Relaxed structures from a DFT study of Ti on Si's site at the Si core of the Lomer edge dislocation in SiC (F-43m)

They can include metastable forms and reference structures, such as a clean host or a free molecule. Learned potentials proposed many of the starting structures, and made any amorphous part.

The defect in the dipole's cell (C280Si279Ti, charge +2), relaxed in r2SCAN:
560
Lattice="15.3561 -15.482 -1.5404 15.3562 15.482 1.5401 0 0 12.3218" pbc="T T T"
Si 15.312 -13.823 0.001
C 13.912 -12.655 0.001
C 16.964 -12.728 0.001
Si 15.75 -9.399 0
Si 18.831 -9.443 0.001
Si 12.74 -9.322 0.001
Si 9.73 -9.208 0.001
C 20.436 -8.358 -0.002
C 14.277 -8.266 -0.001
C 17.314 -8.306 0
C 8.189 -8.194 0
C 11.272 -8.207 0
Si 6.646 -5.161 0
Si 9.725 -5.16 0
Si 12.733 -5.07 -0.001
Si 15.731 -4.989 -0.001
Si 18.822 -4.951 -0.001
Si 21.967 -4.882 0
Si 25.121 -4.882 0.001
C 8.186 -4.175 0
C 5.171 -4.062 0.002
C 11.196 -4.052 -0.002
C 14.163 -3.901 -0.001
C 17.214 -3.859 -0.001
C 20.339 -3.791 -0.001
C 26.746 -3.791 0.001
C 23.543 -3.694 0
Si 7.01 -1.05 -0.002
Si 9.331 -1.023 -0.005
Si 4.146 -0.698 0.01
Si 12.189 -0.667 -0.001
Si 1.116 -0.588 0.002
Si 15.244 -0.579 -0.001
Si 18.353 -0.517 -0.001
Si 28.729 -0.519 0.002
Si 21.548 -0.369 -0.001
Si 25.538 -0.369 0.001
C 5.812 0.324 0.049
C 15.065 -14.907 1.542
Si 14.075 -11.567 1.541
Si 17.124 -11.633 1.541
C 18.759 -10.562 1.541
C 15.663 -10.491 1.54
C 12.676 -10.377 1.54
Si 8.187 -7.182 1.54
Si 11.274 -7.187 1.541
Si 14.288 -7.197 1.54
Si 17.326 -7.194 1.54
Si 20.438 -7.207 1.539
Si 23.544 -7.209 1.541
C 6.641 -6.175 1.541
C 9.736 -6.174 1.54
C 12.778 -6.116 1.539
C 15.787 -6.081 1.539
C 18.868 -6.076 1.539
C 21.988 -6.037 1.54
Si 8.188 -3.173 1.54
Si 5.241 -3.022 1.542
Si 11.121 -3.01 1.538
Si 14.036 -2.818 1.539
Si 17.095 -2.759 1.539
Si 20.256 -2.669 1.539
Si 26.83 -2.669 1.542
Si 23.544 -2.541 1.54
C 6.766 -2.054 1.544
C 9.599 -2.037 1.534
C 3.911 -1.773 1.548
C 12.443 -1.749 1.539
C 15.463 -1.665 1.539
C 18.558 -1.61 1.539
C 28.524 -1.613 1.542
C 21.771 -1.48 1.54
C 25.314 -1.481 1.541
Si 6.212 1.432 1.548
Si 10.137 1.445 1.539
Si 3.041 1.593 1.54
Si 13.323 1.603 1.54
Si 16.415 1.662 1.539
Si 19.438 1.754 1.539
Si 27.649 1.754 1.542
Si 22.256 2.079 1.539
Si 24.833 2.08 1.542
C 8.206 2.413 1.534
C 4.77 2.654 1.544
C 11.6 2.658 1.54
C 14.767 2.757 1.54
C 17.82 2.828 1.54
C 20.705 3.045 1.54
C 26.383 3.045 1.541
C 23.544 3.32 1.54
Si 6.629 5.939 1.537
Si 9.765 5.958 1.545
Si 12.907 6.044 1.543
Si 15.984 6.085 1.541
Si 18.993 6.161 1.54
Si 22.002 6.274 1.54
C 8.191 7.11 1.541
C 11.307 7.137 1.545
C 14.421 7.178 1.542
C 17.456 7.215 1.542
C 20.462 7.275 1.54
Si 18.99 10.406 1.542
Si 12.909 10.533 1.542
Si 15.994 10.489 1.542
C 14.513 11.621 1.542
C 17.559 11.571 1.543
Si 15.315 -13.822 3.082
C 13.914 -12.655 3.081
C 16.967 -12.728 3.081
Si 15.749 -9.398 3.081
Si 18.828 -9.442 3.081
Si 12.74 -9.321 3.081
Si 9.73 -9.208 3.081
C 20.433 -8.356 3.08
C 14.276 -8.265 3.08
C 17.313 -8.305 3.08
C 8.189 -8.194 3.081
C 11.272 -8.207 3.08
Si 6.648 -5.161 3.081
Si 9.726 -5.16 3.08
Si 12.734 -5.07 3.079
Si 15.732 -4.989 3.08
Si 18.822 -4.951 3.08
Si 21.967 -4.882 3.08
Si 25.12 -4.881 3.081
C 8.188 -4.175 3.08
C 5.175 -4.061 3.082
C 11.197 -4.052 3.078
C 14.164 -3.901 3.079
C 17.215 -3.859 3.079
C 20.339 -3.791 3.08
C 26.747 -3.791 3.082
C 23.543 -3.693 3.081
Si 7.033 -1.041 3.082
Si 9.336 -1.034 3.08
Si 4.171 -0.684 3.081
Si 12.191 -0.671 3.08
Si 1.123 -0.586 3.082
Si 15.244 -0.58 3.079
Si 18.353 -0.517 3.079
Si 28.732 -0.518 3.082
Si 21.548 -0.369 3.08
Si 25.539 -0.369 3.082
C 5.896 0.376 3.088
C 10.474 0.384 3.08
C 2.796 0.513 3.082
C 13.575 0.52 3.08
C 16.664 0.578 3.08
C 19.761 0.672 3.08
C 27.325 0.671 3.082
C 22.728 1.066 3.08
C 24.36 1.066 3.081
Si 8.191 3.581 3.079
Si 4.907 3.763 3.083
Si 11.468 3.765 3.081
Si 14.606 3.851 3.08
Si 17.656 3.916 3.08
Si 20.61 4.096 3.079
Si 26.48 4.096 3.082
Si 23.545 4.284 3.081
C 6.598 4.78 3.08
C 9.782 4.786 3.081
C 12.974 4.922 3.081
C 16.069 4.991 3.081
C 19.057 5.105 3.081
C 22.015 5.269 3.08
C 25.075 5.268 3.081
Si 11.299 8.282 3.083
Si 14.405 8.289 3.082
Si 17.441 8.284 3.082
Si 20.457 8.295 3.081
C 9.743 9.446 3.082
C 12.865 9.409 3.083
C 15.942 9.397 3.083
C 18.951 9.361 3.082
Si 14.631 12.72 3.083
Si 17.68 12.651 3.086
C 16.259 13.809 3.083
C 15.065 -14.907 4.622
Si 14.075 -11.567 4.622
Si 17.124 -11.633 4.621
C 18.759 -10.562 4.62
C 15.663 -10.491 4.621
C 12.676 -10.377 4.621
Si 8.188 -7.182 4.621
Si 11.274 -7.187 4.621
Si 14.288 -7.196 4.62
Si 17.326 -7.194 4.62
Si 20.438 -7.207 4.621
Si 23.544 -7.209 4.621
C 6.642 -6.176 4.621
C 9.736 -6.174 4.621
C 12.778 -6.115 4.62
C 15.787 -6.081 4.62
C 18.868 -6.076 4.621
C 21.989 -6.037 4.621
Si 8.187 -3.172 4.621
Si 5.247 -3.019 4.621
Si 11.123 -3.013 4.62
Si 14.038 -2.819 4.62
Si 17.095 -2.759 4.62
Si 20.256 -2.669 4.62
Si 26.831 -2.669 4.622
Si 23.544 -2.541 4.621
C 6.768 -2.05 4.621
C 9.603 -2.043 4.62
C 3.925 -1.762 4.622
C 12.444 -1.751 4.62
C 15.464 -1.666 4.62
C 18.558 -1.61 4.62
C 28.527 -1.612 4.622
C 21.771 -1.48 4.62
C 25.315 -1.48 4.622
Si 6.239 1.44 4.621
Si 10.134 1.443 4.621
Si 3.049 1.597 4.622
Si 13.321 1.603 4.62
Si 16.414 1.662 4.62
Si 19.438 1.755 4.619
Si 27.65 1.754 4.622
Si 22.256 2.08 4.62
Si 24.834 2.08 4.622
C 8.19 2.41 4.621
C 4.78 2.654 4.621
C 11.596 2.657 4.621
C 14.764 2.756 4.621
C 17.818 2.828 4.62
C 20.705 3.044 4.62
C 26.384 3.045 4.621
C 23.545 3.32 4.621
Si 6.624 5.944 4.621
Si 9.754 5.948 4.621
Si 12.903 6.041 4.621
Si 15.982 6.084 4.621
Si 18.992 6.161 4.62
Si 22.002 6.274 4.62
C 8.188 7.11 4.621
C 11.301 7.13 4.621
C 14.418 7.176 4.622
C 17.455 7.214 4.622
C 20.462 7.274 4.621
Si 18.992 10.407 4.622
Si 12.91 10.534 4.622
Si 15.995 10.489 4.623
C 14.514 11.621 4.623
C 17.561 11.57 4.625
Si 15.312 -13.823 6.163
C 13.913 -12.655 6.162
C 16.964 -12.728 6.162
Si 15.75 -9.399 6.161
Si 18.831 -9.443 6.16
Si 12.74 -9.322 6.162
Si 9.73 -9.208 6.161
C 20.436 -8.358 6.163
C 14.277 -8.265 6.16
C 17.314 -8.306 6.161
C 8.189 -8.194 6.161
C 11.272 -8.207 6.161
Si 6.648 -5.161 6.16
Si 9.726 -5.16 6.161
Si 12.734 -5.07 6.161
Si 15.732 -4.989 6.16
Si 18.822 -4.951 6.16
Si 21.967 -4.882 6.161
Si 25.121 -4.881 6.161
C 8.188 -4.175 6.161
C 5.175 -4.061 6.16
C 11.197 -4.052 6.162
C 14.164 -3.902 6.16
C 17.215 -3.859 6.16
C 20.339 -3.791 6.16
C 26.747 -3.791 6.162
C 23.543 -3.694 6.161
Si 7.033 -1.041 6.159
Si 9.336 -1.034 6.161
Si 4.171 -0.684 6.161
Si 12.191 -0.671 6.16
Si 1.123 -0.586 6.163
Si 15.244 -0.58 6.16
Si 18.353 -0.517 6.16
Si 28.732 -0.519 6.162
Si 21.548 -0.369 6.16
Si 25.539 -0.369 6.162
C 5.896 0.376 6.154
C 10.474 0.383 6.161
C 2.796 0.513 6.162
C 13.575 0.52 6.16
C 16.664 0.578 6.16
C 19.761 0.672 6.16
C 27.325 0.671 6.162
C 22.728 1.066 6.16
C 24.36 1.066 6.162
Si 8.191 3.581 6.163
Si 4.906 3.763 6.159
Si 11.468 3.765 6.161
Si 14.606 3.851 6.16
Si 17.656 3.916 6.16
Si 20.61 4.096 6.16
Si 26.48 4.096 6.162
Si 23.545 4.284 6.161
C 6.598 4.78 6.162
C 9.782 4.786 6.161
C 12.974 4.922 6.161
C 16.069 4.99 6.161
C 19.057 5.105 6.161
C 22.015 5.269 6.16
C 25.075 5.268 6.161
Si 11.298 8.282 6.16
Si 14.405 8.289 6.161
Si 17.442 8.284 6.161
Si 20.457 8.295 6.16
C 9.743 9.446 6.161
C 12.865 9.409 6.161
C 15.942 9.396 6.162
C 18.952 9.361 6.162
Si 14.633 12.721 6.162
Si 17.686 12.655 6.162
C 16.264 13.811 6.162
C 15.058 -14.909 7.702
Si 14.075 -11.567 7.703
Si 17.123 -11.637 7.704
C 18.761 -10.563 7.7
C 15.664 -10.492 7.701
C 12.676 -10.376 7.701
Si 8.188 -7.182 7.701
Si 11.274 -7.187 7.702
Si 14.289 -7.197 7.701
Si 17.327 -7.194 7.701
Si 20.439 -7.207 7.702
Si 23.546 -7.209 7.701
C 6.641 -6.176 7.701
C 9.736 -6.174 7.701
C 12.779 -6.116 7.701
C 15.788 -6.082 7.701
C 18.868 -6.076 7.701
C 21.989 -6.037 7.701
Si 8.188 -3.173 7.702
Si 5.241 -3.022 7.7
Si 11.121 -3.01 7.703
Si 14.037 -2.818 7.701
Si 17.095 -2.759 7.7
Si 20.256 -2.669 7.7
Si 26.83 -2.669 7.702
Si 23.544 -2.541 7.701
C 6.766 -2.054 7.698
C 9.599 -2.037 7.706
C 3.911 -1.773 7.695
C 12.443 -1.749 7.702
C 15.463 -1.665 7.7
C 18.558 -1.61 7.7
C 28.524 -1.613 7.702
C 21.771 -1.48 7.7
C 25.314 -1.481 7.702
Si 6.213 1.433 7.694
Si 10.138 1.444 7.702
Si 3.041 1.592 7.703
Si 13.323 1.603 7.701
Si 16.415 1.662 7.7
Si 19.438 1.754 7.7
Si 27.649 1.754 7.703
Si 22.256 2.079 7.7
Si 24.833 2.08 7.702
C 8.205 2.413 7.708
C 4.77 2.654 7.698
C 11.6 2.658 7.701
C 14.767 2.757 7.701
C 17.82 2.827 7.701
C 20.706 3.045 7.701
C 26.384 3.045 7.702
C 23.544 3.32 7.701
Si 6.629 5.939 7.705
Si 9.765 5.958 7.697
Si 12.907 6.044 7.7
Si 15.984 6.085 7.701
Si 18.993 6.161 7.7
Si 22.003 6.274 7.7
C 8.191 7.11 7.701
C 11.307 7.137 7.698
C 14.421 7.178 7.701
C 17.456 7.215 7.702
C 20.462 7.274 7.701
Si 18.992 10.407 7.701
Si 12.91 10.533 7.701
Si 15.995 10.489 7.7
C 14.514 11.621 7.702
C 17.561 11.57 7.699
Si 15.308 -13.824 9.243
C 13.908 -12.655 9.242
C 16.954 -12.734 9.242
Si 15.75 -9.399 9.242
Si 18.832 -9.444 9.241
Si 12.74 -9.322 9.242
Si 9.73 -9.208 9.242
C 20.436 -8.358 9.241
C 14.277 -8.266 9.241
C 17.315 -8.307 9.241
C 8.189 -8.194 9.241
C 11.272 -8.207 9.241
Si 6.646 -5.161 9.241
Si 9.725 -5.16 9.242
Si 12.733 -5.07 9.241
Si 15.731 -4.989 9.241
Si 18.822 -4.951 9.241
Si 21.967 -4.882 9.241
Si 25.121 -4.882 9.242
C 8.187 -4.176 9.242
C 5.172 -4.062 9.241
C 11.196 -4.052 9.242
C 14.163 -3.901 9.241
C 17.214 -3.859 9.24
C 20.339 -3.791 9.241
C 26.747 -3.791 9.242
C 23.543 -3.694 9.241
Si 7.01 -1.05 9.244
Si 9.331 -1.023 9.245
Si 4.146 -0.698 9.233
Si 12.189 -0.667 9.242
Si 1.116 -0.588 9.242
Si 15.244 -0.579 9.24
Si 18.353 -0.517 9.24
Si 28.729 -0.519 9.243
Si 21.548 -0.369 9.24
Si 25.538 -0.369 9.242
C 5.812 0.325 9.193
C 10.476 0.392 9.246
C 2.779 0.507 9.241
C 13.578 0.521 9.242
C 16.666 0.578 9.241
C 19.762 0.672 9.24
C 27.322 0.671 9.242
C 22.728 1.066 9.241
C 24.36 1.066 9.242
Si 8.25 3.593 9.247
Si 4.909 3.754 9.24
Si 11.485 3.771 9.241
Si 14.613 3.852 9.241
Si 17.659 3.916 9.24
Si 20.611 4.096 9.24
Si 26.48 4.096 9.242
Si 23.545 4.284 9.241
C 6.612 4.769 9.248
C 9.809 4.809 9.231
C 12.985 4.927 9.24
C 16.074 4.992 9.241
C 19.059 5.106 9.241
C 22.015 5.269 9.241
C 25.075 5.269 9.242
Si 11.3 8.282 9.241
Si 14.406 8.289 9.241
Si 17.442 8.284 9.241
Si 20.457 8.295 9.24
C 9.744 9.446 9.242
C 12.866 9.409 9.242
C 15.943 9.398 9.242
C 18.951 9.361 9.241
Si 14.631 12.72 9.242
Si 17.68 12.65 9.238
C 16.259 13.809 9.242
C 15.058 -14.909 10.783
Si 14.074 -11.567 10.783
Si 17.123 -11.637 10.78
C 18.761 -10.563 10.783
C 15.664 -10.492 10.781
C 12.676 -10.376 10.782
Si 8.187 -7.182 10.782
Si 11.274 -7.187 10.782
Si 14.289 -7.197 10.781
Si 17.327 -7.194 10.781
Si 20.438 -7.207 10.781
Si 23.546 -7.209 10.782
C 6.64 -6.175 10.782
C 9.736 -6.175 10.782
C 12.779 -6.116 10.781
C 15.788 -6.081 10.781
C 18.868 -6.076 10.781
C 21.989 -6.037 10.781
Si 8.183 -3.175 10.781
Si 5.235 -3.026 10.782
Si 11.118 -3.009 10.781
Si 14.035 -2.818 10.781
Si 17.094 -2.759 10.78
Si 20.256 -2.669 10.781
Si 26.83 -2.67 10.783
Si 23.544 -2.541 10.782
C 6.757 -2.06 10.782
C 9.594 -2.037 10.781
C 3.911 -1.769 10.782
C 12.441 -1.749 10.781
C 15.462 -1.665 10.781
C 18.558 -1.61 10.78
C 28.523 -1.613 10.783
C 21.771 -1.48 10.781
C 25.314 -1.481 10.782
Ti 6.367 1.45 10.782
Si 10.162 1.485 10.781
Si 3.036 1.586 10.783
Si 13.334 1.609 10.781
Si 16.419 1.663 10.78
Si 19.44 1.754 10.78
Si 27.647 1.754 10.783
Si 22.256 2.079 10.78
Si 24.833 2.079 10.783
C 8.393 2.464 10.782
C 4.721 2.648 10.782
C 11.639 2.664 10.782
C 14.779 2.757 10.782
C 17.824 2.828 10.781
C 20.707 3.045 10.781
C 26.382 3.045 10.782
C 23.544 3.32 10.782
Si 6.631 5.94 10.782
Si 9.768 5.958 10.782
Si 12.91 6.044 10.782
Si 15.985 6.085 10.782
Si 18.994 6.161 10.781
Si 22.003 6.274 10.781
C 8.194 7.11 10.782
C 11.309 7.136 10.782
C 14.423 7.179 10.782
C 17.457 7.215 10.782
C 20.462 7.275 10.782
Si 18.99 10.406 10.781
Si 12.909 10.533 10.783
Si 15.994 10.489 10.782
C 14.513 11.621 10.783
C 17.559 11.571 10.781
C 10.476 0.392 12.317
C 2.779 0.507 12.324
C 13.577 0.521 12.321
C 16.666 0.578 12.321
C 19.762 0.672 12.321
C 27.322 0.671 12.323
C 22.727 1.067 12.321
C 24.359 1.066 12.323
Si 8.251 3.593 12.317
Si 4.91 3.754 12.324
Si 11.485 3.771 12.323
Si 14.613 3.852 12.322
Si 17.659 3.916 12.321
Si 20.611 4.096 12.321
Si 26.48 4.096 12.323
Si 23.545 4.284 12.322
C 6.612 4.769 12.316
C 9.809 4.809 12.333
C 12.985 4.927 12.324
C 16.074 4.992 12.323
C 19.059 5.106 12.322
C 22.015 5.269 12.322
C 25.075 5.269 12.322
Si 11.3 8.282 12.324
Si 14.406 8.289 12.323
Si 17.441 8.284 12.323
Si 20.456 8.295 12.322
C 9.744 9.446 12.323
C 12.866 9.409 12.324
C 15.942 9.398 12.323
C 18.951 9.362 12.323
Si 14.63 12.72 12.323
Si 17.679 12.651 12.323
C 16.257 13.809 12.323
